Simulation summary

rhombohedral barium chromate(V) (Ba3Cr2O8) (space group No. 166), Mn dopant on a Cr site (Mn_Cr), 1/4 substitution by PBEsol -> cell length a 5.677 Å, c lattice constant 21.22 Å, average bond length at the dopant site (4 nearest neighbors) 1.689 Å, change in cell volume per atom -0.193 %
rhombohedral Rb3K2LiBi2 (space group No. 166) by r2SCAN -> cell volume per atom 41.8 Å3/atom
tetragonal Mg5Pd4Ni (space group No. 123) by LDA (remark: doubtful: it includes the strain energy of another functional's geometry) -> E_form -0.61 eV per atom
hexagonal Co2Ni2InSb (space group No. 187), (11-20) surface, 6.4-Å-thick slab by r2SCAN (remark: not the ground state) -> magnetization M 0.64 μ_B/atom
tetragonal MgZr2Ir3 (space group No. 123), Ni dopant on an Ir site (Ni_Ir) (next to 6 Ir, 4 Mg and 4 Zr), 1/12 substitution by TM -> mean density of states in a window of roughly ±0.4 eV centred on E_F 0.557 states/eV per atom
monoclinic Ca2PdPtIn (space group No. 5) by PBEsol -> cell volume per atom 22.2 Å3/atom
monoclinic Sr3MgHf2Zr2Sb8 (space group No. 12) by PBEsol (remark: doubtful) -> mean density of states in a window of roughly ±0.4 eV centred on E_F 0.300 states/eV per atom
monoclinic K2S2O5 (space group No. 11), (010) surface, 9.2-Å-thick slab by vdW-DF2 -> electron affinity χ 3.06 eV
Mo2V2S5Te3 (space group Cm), Sb substituting for Te (site 3 of 3), 1 in 6 by HSE06+D3(BJ) (remark: doubtful: the cell isn't fully relaxed) -> substitution energy E_sub 0.48 eV
trigonal In3PSb2 (space group No. 164) by PBEsol -> mean density of states in a window of roughly ±0.4 eV centred on E_F 0.471 states/eV per atom
orthorhombic technetium tribromide (TcBr3) (space group No. 59), neutral Br vacancy (V_Br) (site 1 of 4), calculated in a cell of 32 atoms by MGGAC -> mean density of states in a window of roughly ±0.4 eV centred on E_F 0.846 states/eV per atom
trigonal MgCd2HgTe4 (space group No. 156) by PBEsol -> elastic stiffness constant C13 26.80 GPa, elastic stiffness constant C33 66.37 GPa, elastic stiffness constant C44 10.66 GPa, VRH Poisson's ratio 0.354, aggregate compressional wave velocity V_P 3.123 km/s, aggregate shear-wave velocity V_S 1.485 km/s